formula; space group; method; remark; E_f [eV atom⁻¹]
CaTaNO₂; I4/mcm; LAK; -; -2.68
ZrNbO₄; I4̄m2; r2SCAN meta-GGA; -; -3.19
VAlF₅; Immm; GGA-PBEsol; -; -2.98
ZrPtSe₂Te₂; P3̄m1; PET-OMAD-S (machine-learned potential); doubtful: it includes the strain energy of another functional's geometry; -0.64
AuCu₂Al₃; P4/mmm; RPA@r2SCAN; -; -0.17
GeIn₂S₄; I4̄m2; PET-OMAD-S (machine-learned potential); -; -0.41
CsCa₂BiO₅; Immm; r2SCAN meta-GGA; -; -2.11
Co4PdNi; Cm; BEEF-vdW; doubtful: it includes the strain energy of another functional's geometry; 0.09
BaVNiP₂; I4̄m2; DFT-LDA; -; -0.95
Ni₇Ge; P6̄m2; HSE06 hybrid DFT; doubtful; -0.18
C₄H₁₀F₄GeS₂; P2₁/c; DFT-LDA; -; -0.87
Sr4InSi3; Pmm2; GGA-PBEsol; -; -0.47
Bi₄SSeTe₄; Cm; r2SCAN+D3(BJ); -; -0.31
CrRuCo₄Al₂; R3̄m; GGA-PBEsol; -; -0.17
Bi₃SbSe₃; P2₁/m; GGA-PBEsol; -; -0.20
MgAg5; C2/m; TM; doubtful: it includes the strain energy of another functional's geometry; -0.08